Ti-Fe-Ni compound TiFeNi6 (P4/mmm)
functional: r2SCAN
shear modulus G: 104 GPa
Young's modulus of elasticity: 268 GPa

ScSbS3 (P2_1/m)
functional: r²SCAN+rVV10
shear modulus G: 19 GPa
Young's modulus of elasticity: 49 GPa

Fe-Cu compound Fe31Cu (Fm-3m)
functional: r2SCAN
shear modulus G: 59 GPa
Young's modulus of elasticity: 159 GPa

Li-Ba-Pb compound LiBaPb11 (C2/m)
functional: r²SCAN+rVV10
shear modulus G: 9 GPa
Young's modulus of elasticity: 26 GPa

La3Ni2Ga3 (C2/m)
functional: r2SCAN
shear modulus G: 29 GPa
Young's modulus of elasticity: 75 GPa

MgPt3O6 (magnesium platinum oxide) (Cmmm)
functional: r2SCAN
shear modulus G: 78 GPa
Young's modulus of elasticity: 209 GPa

TlKGeTe5 (I4/mcm)
functional: r²SCAN+rVV10
shear modulus G: 12 GPa
Young's modulus of elasticity: 32 GPa

SnSiSe4 (I-4)
functional: r2SCAN
shear modulus G: 12 GPa
Young's modulus of elasticity: 29 GPa